Compound & Space group & Case & experiment & Functional & Remark & Result \\
\hline
TaS2 & - & sheet, two layers, parallel, S over a deeper S & - & PBE & - & work function Φ 5.10 eV \\
orthorhombic RbKNb₂O₆ & Pma2 & (2,2) superlattice & - & MACE-MPA-0 (machine-learned potential) & - & formation enthalpy -2.56 eV per atom \\
trigonal Hg₄Se₂TeS & P3m1 & (1,1) superlattice & - & MACE-MPA-0 (machine-learned potential) & - & elastic stiffness coefficient c44 11.79 GPa \\
rhombohedral Mg₂SeSO₂ & R3m & (1,1) superlattice & - & r2SCAN & - & N(E) within ~0.4 eV of E_F 0.197 states/eV per atom \\
CdSeO4 & Cmcm & - & CdSeO4 (phase not stated): formation enthalpy = -151.3 kcal/mol (298 K) & MACE-MPA-0 (machine-learned potential) & - & formation enthalpy -1.03 eV per atom \\
hexagonal Ta₂CN & P6̄m2 & (3,3) superlattice & - & PBE & - & D_calc 14.28 g cm⁻³; average nearest-neighbor distance ⟨d_NN⟩ 2.234 Å; lattice parameter a 3.004 Å; length of lattice vector c 17.31 Å; average nearest-neighbor distance around N (CN = 6) 2.260 Å; average nearest-neighbor distance around C (CN = 6) 2.252 Å \\
monoclinic ZrSnS₂Se₂ & C2 & (1,1) superlattice & - & LDA & - & conduction-band effective mass 0.66 m0 \\
MoS₂ (molybdenum(IV) sulfide) & - & two-dimensional structure, bilayer, one layer rotated by 180°, S at the hollow site & - & WC & - & electron affinity χ 4.22 eV \\
monoclinic TiNiCo₂Si₂ & P2₁/c & (2,2) superlattice & - & PET-OMat-S (machine-learned potential) & - & isotropic shear modulus μ (Hill approximation) 61.95 GPa; Young's modulus E in the Hill approximation 167.1 GPa; Voigt-Reuss-Hill Poisson ratio ν_VRH 0.348; longitudinal wave speed c_L in a polycrystal 6.462 km s⁻¹; polycrystalline transverse sound velocity 3.118 km s⁻¹; Debye temperature Θ_D from the average sound velocity 453.4 K \\
PtSe₂ (platinum(IV) selenide) & - & two-dimensional structure & - & PBE & - & theoretical direct gap E_g,dir 1.589 eV \\
trigonal GaAlBi₂ & P3m1 & - & - & PET-OMat-S (machine-learned potential) & - & formation enthalpy 0.08 eV per atom \\
Pt₂SeTe & - & two-dimensional structure, parallel-stacked bilayer, Se on top of Te & - & PBE+D3(BJ) & doubtful & work function Φ 4.56 eV \\
PbI₂ (lead diiodide) & - & two-dimensional structure & - & SCAN & - & ionization energy 6.65 eV \\
MoSSe & - & two-dimensional structure, two stacked monolayers, same orientation, sulfur over hollow sites & - & rev-vdW-DF2 & doubtful & ionization energy 4.69 eV \\
orthorhombic HfZrV₂Re₂ & Imm2 & (1,1) superlattice & - & PBE & doubtful: it includes the strain energy of another functional's geometry & formation enthalpy -0.38 eV per atom \\
monoclinic TiPdPtNiSi₄ & Pm & (2,2) superlattice & - & rSCAN & doubtful: the average over energy may be far from the value at the Fermi level itself, and can even change the other way & N(E) within ~0.4 eV of E_F 0.518 states/eV per atom \\